First-principles data

ScKTe$_{4}$ (P4/nbm) / PBEsol+SOC / density of electronic states g(E) within roughly 0.4 eV on either side of the Fermi level 0.306 states/eV per atom